formula & system & method & remark & result \\
\hline
bare a-InGaZnO4 & Cl atom (bonded to Si, and to Zn of the surface) of intact adsorbed Si2Cl6, θ = 0.86 nm⁻² & r²SCAN+rVV10 & one small patch, and a learned potential made the glass; at best metastable, as a reacted form is lower & bond distance R(Cl–Si) 2.19 Å; Cl–Zn bond length to the surface 2.41 Å; vertical distance above the highest heavy atom of the adsorbate-free surface 0.5 Å \\
clean α-Al2O3(0001) slab & Cl atom (in Cl5Si2; bonded to Si; one of 2 alike) of reacted Si2Cl6 (split into Cl5Si2 (on Al and O) and Cl (on Al)), θ = 0.73 nm⁻² & r²SCAN+rVV10 & other products may be lower & bond distance R(Cl–Si) 2.03 Å; vertical distance above the highest heavy atom of the adsorbate-free surface 4.7 Å \\